Computed values

Task: estimate the r²SCAN+rVV10 result for pyrargyrite (Ag3SbS3).
Answer: E_f -0.20 eV atom⁻¹
When it is measured, the formation enthalpy is -141 kJ/mol, or -0.209 eV/atom (298 K, EMF).

Q: What does DFT (r2SCAN) give for PtAuPb (Cmcm)?
A: The E_f is -0.13 eV atom⁻¹.

Task: estimate the r²SCAN+U result for Ca3Fe2O5Br2 (I4/mmm).
Answer: E_f -2.40 eV atom⁻¹

Q: What does r²SCAN+U+rVV10 give for ZnMoCl4 (C2/c)?
A: The E_f is -1.15 eV atom⁻¹.